With rVV10, we obtain for TiZrTaS₆ in #156 a ΔHf of -1.40 eV atom⁻¹.
Calculations on Ba₃Sc₃Ge₂SbO₁₄ in #150 with DFT-r2SCAN yield a ΔHf of -2.88 eV atom⁻¹.
With r2SCAN+rVV10, we obtain for Cd4TaNbN6 in C2 a ΔHf of -0.38 eV atom⁻¹.
Calculations on HfTi₄Mn in #12 with DFT-r2SCAN yield a ΔHf of -0.03 eV atom⁻¹.
Calculations on Rh2ZnGa in P4/mmm with DFT-r2SCAN yield a ΔHf of -0.66 eV atom⁻¹.
Calculations on Na₂TlPBr₆ in #148 with AM05 yield a ΔHf of -0.93 eV atom⁻¹.
With r2SCAN+D3(BJ), we obtain for IrIn₆ in #123 a ΔHf of -0.07 eV atom⁻¹.
Calculations on CdSnAsSb in Cc with SevenNet-0 (machine-learned potential) yield a ΔHf of -0.10 eV atom⁻¹.
With DFT-HSE06, we obtain for Sn₂Nb₂O₇ in #12 a ΔHf of -2.12 eV atom⁻¹.
Calculations on SrMg₃Pd₂ in #191 with DFT-HSE06 (remark: doubtful: it includes the strain energy of another functional's geometry) yield a ΔHf of -0.60 eV atom⁻¹.
Calculations on Co₂HfSi₂ in #139 with DFT (LDA) yield a ΔHf of -0.88 eV atom⁻¹.
Calculations on A15 Mo₃Al in #223 with vdW-DF-cx yield a ΔHf of -0.23 eV atom⁻¹.